At the PET-OMat-S (machine-learned potential) level, Ti4PtCu [P4/mmm] shows a bulk modulus B of 134 GPa.
At the r2SCAN level, In3NAs2 [P3m1] (-1.5% uniaxial strain along [0001]) shows a near-Fermi-level density of states (DOS, window half-width ≈ 0.2 eV) of 0.097 states/eV per atom, an energy difference ΔE with respect to the unstrained lattice of 1.814 meV per atom and a longitudinal stress in uniaxial tension (+) or compression (−) of -1.662 GPa.
At the r2SCAN level, Li4OBrI [I4mm] shows a cell volume per atom of 17.1 Å³ per atom.
According to HSE06, RuTaWV [F-43m] has a theoretical VBM–CBM gap of 0.00 eV.
At the HISS level, Ba2Sn3O8 [C2/m] (+0.75% biaxial strain in the (001) plane) shows a theoretical minimum direct band gap of 5.393 eV, an energy difference ΔE with respect to the unstrained lattice of 0.819 meV per atom and a ⟨σ∥⟩ (tension positive) of 1.090 GPa.
According to r2SCAN, Pd3Zr3Ti2HfMg3 [Cmm2] has a D_calc of 6.829 g/cm^3, an average nearest-neighbour interatomic distance of 2.787 Å, a unit-cell parameter a of 4.523 Å, a length of lattice vector b of 13.59 Å, a c-axis lattice parameter of 7.440 Å and an average distance d_avg from Hf to the 13 nearest atoms of 3.007 Å.
At the PBEsol level, Ba3SrO4 [Pm-3m] shows a cell volume per atom of 19.8 Å³ per atom.
According to PET-OMat-S (machine-learned potential), NiLuF6 [R-3] (on the lattice of LuRhF6) (remark: without LO-TO splitting) has a maximum zone-center phonon frequency (no LO-TO splitting) of 645 1/cm.